Calculated properties

crystal; method; remark; result
the gas-phase reaction TiCl3(OtBu) → TiCl3(OH) + Me2C=CH2; transition-state theory on CCSD(T)//PBE0-D3(BJ); not checked against measurements; "log10(k∞/s⁻¹) at 300 °C -1.6; log10(k∞/s⁻¹) at 400 °C 0.7"
gas-phase reaction AlMe2(tBu) → AlHMe2 + Me2C=CH2; transition-state theory on ωB97M-V//PBE0-D3(BJ); not checked against measurements; "log10(k∞/s⁻¹) at 200 °C -2.2; log10(k∞/s⁻¹) at 300 °C 0.4; log10(k∞/s⁻¹) at 400 °C 2.3"
gas-phase reaction TaCl4(NMe2) → TaHCl4 + MeN=CH2; transition-state theory on ωB97M(2)//PBE0-D3(BJ); "not checked against measurements; the saddle lies below the separated products"; log10(k∞/s⁻¹) at 400 °C -1.1